Simulation summary

| formula | symmetry | system | functional | remark | result |
|---|---|---|---|---|---|
| Si3GeC2O4 | C2, no. 5 | ultrathin sheet, 2 layers | r²SCAN+D3(BJ) | doubtful | CBM depth below vacuum 4.11 eV |
| WMoSTe3 | P3m1, no. 156 | - | DFT (PBE) | - | computed width of the largest electronic gap close to E_F 0.214 eV; computed HOMO-LUMO gap 0.214 eV |
| HfWCN | P3m1, no. 156 | zirconium atom occupying a hafnium lattice site, 1 in 9 | PET-OMAD-S (machine-learned potential) | - | energy of substitution -0.01 eV |
| Ta2Si (ditantalum silicide) | I4/mcm, no. 140 | - | DFT-LDA | - | D(E) averaged from about 0.2 eV below to about 0.2 eV above E_F 0.549 states/eV per atom |
| CuPt-type InAlP2 | - | neutral indium on the aluminum site, 28-atom cell | DFT (PBEsol) | - | average outward breathing displacement of the defect's nearest neighbours 0.140 Å; largest host-atom relaxation distance 0.144 Å |
| YMn2GeC | Cmcm, no. 63 | - | DFT (PBEsol) | - | magnetic moment 0.52 μB per atom |
| SnCuO2 | P4mm, no. 99 | ultrathin sheet, 4 layers | DFT-LDA | - | computed band gap 0.00 eV |
| Cd2ZnS2Se | P3m1, no. 156 | indium atom occupying a zinc lattice site, 1 in 4 | PET-OMat-S (machine-learned potential) | - | energy of substitution 0.65 eV |
| PtSnS | P213 | (001) surface, 12.2 Å film | DFT (PBEsol) | - | average nearest-neighbor distance 2.440 Å; extent of the slab's atomic coordinates along the surface normal 10.47 Å; shortest nearest-neighbor distance 2.346 Å |
| CuBS2 | I-42d, no. 122 | neutral boron on the copper site, 32-atom cell, from the pure elements | DFT-LDA | doubtful: it includes the strain energy of another functional's geometry | E_form 4.39 eV |
| ZrRuP (zirconium ruthenium phosphide) | Pnma, no. 62 | - | DFT (PBEsol) | - | E_f -1.22 eV/atom |
| costibite (cobalt antimony sulfide) | - | (100) surface, 5.4 Å film | PET-OMat-S (machine-learned potential) | - | surface energy 0.96 J m⁻² |